Simulation summary

crystal, space group, functional, result
As2P3Se9, P21/c, r2SCAN+rVV10, formation energy -0.1 eV per atom
SnGe₂O₆, P4₂/mnm, "r2SCAN+rVV10, without spin-orbit coupling, over all directions", electron effective mass 0.25 electron masses